Computed values

[r²SCAN] In-Ga-Zn oxide (amorphous, 5:1:3 metal atomic ratio), In atom (neighbours O at 2.10, 2.23, 2.24, 2.30 and 2.35 Å; H at 1.85 Å; nearest metal In at 3.12 Å; 1.85 Å from the defect) at an O vacancy holding one H (charge +1; as H on metal; the missing O was bonded to 3 In and 1 Zn; nearest metals In at 2.0 Å, In at 2.4 Å, In at 2.5 Å, Zn at 2.9 Å and In at 3.4 Å) (remark: not checked against measurements; a learned potential made the glass; the structure isn't a minimum in HSE06; without the cell's charged background, about 0.2 eV higher per unit of positive charge; with the core hole its sign may differ): ΔEB(In 1s, initial state) with respect to the pristine-film In average = 0.18 eV, initial-state In 1s core-level shift (CLS) from the same atom's binding energy in the pristine structure = 0.27 eV
[r2SCAN+rVV10//rev-vdW-DF2] reaction Ni(tmeda)Cl2* → Ni(CH3N(CH3)CH2CHN(CH3)CH3)Cl2* + H* on Al/Ni-terminated NiAl(110) precovered with 6.1 Cl per nm², 1.64 nm² cell, tmeda: tetramethylethylenediamine (remark: the same calculation in rev-vdW-DF2 missed its lab check on clean surfaces' barriers; the layer rearranges into a higher form than its reference, and a lower one may exist; the search may have missed a lower arrangement of the layer; may be bound too weakly, as this method favours another spin): activation barrier relative to the adsorbed reactant = 2.30 eV, TS energy vs. gas-phase reactant = 0.83 eV, TS energy shift, covered minus clean surface, gas-referenced = 0.01 eV